First-principles data

crystal	space group	method	result
hexagonal Ca5(AsO4)3(O2)	P63/m	DFT-r2SCAN	⟨V_Bader⟩(Ca) 12.1 Å^3; ⟨V_Bader⟩(As) 7.7 Å^3; ⟨V_Bader⟩(O) 14.7 Å^3
orthorhombic Nb6InSn	Amm2	DFT-r2SCAN	⟨V_Bader⟩(Nb) 17.7 Å^3; ⟨V_Bader⟩(In) 21.0 Å^3; ⟨V_Bader⟩(Sn) 23.0 Å^3
TiPd12Al3	P4/mmm	DFT-r2SCAN	⟨V_Bader⟩(Ti) 9.5 Å^3; ⟨V_Bader⟩(Pd) 16.8 Å^3; ⟨V_Bader⟩(Al) 7.4 Å^3
orthorhombic Cu2TeSeS2	Cmc21	DFT-r2SCAN	⟨V_Bader⟩(Cu) 14.2 Å^3; ⟨V_Bader⟩(Te) 28.2 Å^3; ⟨V_Bader⟩(Se) 28.9 Å^3; ⟨V_Bader⟩(S) 23.6 Å^3
monoclinic Ca2In5Bi5	C2/m	r²SCAN+rVV10	⟨V_Bader⟩(Ca) 15.9 Å^3; ⟨V_Bader⟩(In) 29.4 Å^3; ⟨V_Bader⟩(Bi) 36.7 Å^3
monoclinic K2Sc2NpSe6	C2/m	r²SCAN+rVV10	⟨V_Bader⟩(K) 22.0 Å^3; ⟨V_Bader⟩(Sc) 10.9 Å^3; ⟨V_Bader⟩(Np) 20.0 Å^3; ⟨V_Bader⟩(Se) 37.4 Å^3
thiourea (CH4N2S)	Pnma	r²SCAN+rVV10	⟨V_Bader⟩(C) 7.0 Å^3; ⟨V_Bader⟩(H) 3.1 Å^3; ⟨V_Bader⟩(N) 16.9 Å^3; ⟨V_Bader⟩(S) 29.6 Å^3
orthorhombic LaOSe	Cmce	DFT-r2SCAN	⟨V_Bader⟩(La) 19.8 Å^3; ⟨V_Bader⟩(O) 15.4 Å^3; ⟨V_Bader⟩(Se) 27.8 Å^3
orthorhombic SrPtZn2	Cmcm	DFT-r2SCAN	⟨V_Bader⟩(Sr) 20.1 Å^3; ⟨V_Bader⟩(Pt) 26.9 Å^3; ⟨V_Bader⟩(Zn) 19.6 Å^3
PtSiP	Pbca	DFT-r2SCAN	⟨V_Bader⟩(Pt) 20.1 Å^3; ⟨V_Bader⟩(Si) 10.1 Å^3; ⟨V_Bader⟩(P) 17.6 Å^3
tetragonal Nb14MoGa	P4/mmm	DFT-r2SCAN	⟨V_Bader⟩(Nb) 17.5 Å^3; ⟨V_Bader⟩(Mo) 19.1 Å^3; ⟨V_Bader⟩(Ga) 18.7 Å^3
monoclinic Ca2Mg3Au4	P21/c	DFT-r2SCAN	⟨V_Bader⟩(Ca) 14.0 Å^3; ⟨V_Bader⟩(Mg) 6.7 Å^3; ⟨V_Bader⟩(Au) 36.3 Å^3